Compound & Case & Method & Remark & ΔH$_f$ (q = 0) [eV] & ΔH$_f$ (q = -1) [eV] \\
\hline
interstitial hydrogen near the interface between GeO$_2$ and Ge(110) & 1.8 Å into the amorphous GeO2 from interface 2, bonded to 1 O at charge +1, bonded to 1 O at charge -1, Fermi level at the VBM of Ge, against H2 molecules & DFT-HSE06 & one site in one model; the H stays a proton, with its electrons on the stack's own atoms; not checked against measurements & 0.77 & 1.33 \\